- Si-terminated TaSi$_2$(10$\bar{1}$2) with 7.9 Si per nm² preadsorbed plus adsorbed atomic I, simulation cell of 1.53 nm² in the surface plane: rev-vdW-DF2 (remark: the surface itself rearranges) nearest surface Si distance from adsorbate I 2.46 Å
- I adatom on Si-terminated tetragonal WSi$_2$(112) at an initial Cl coverage of 8.0 nm⁻², simulation cell of 1.24 nm² in the surface plane: rev-vdW-DF2 (remark: the surface itself rearranges; the layer rearranges into a higher form than its reference, and a lower one may exist; the layer has a lower arrangement that the search missed; may include a further rebuilding of the surface) nearest surface Si distance from adsorbate I 2.52 Å, nearest surface W distance from adsorbate I 2.98 Å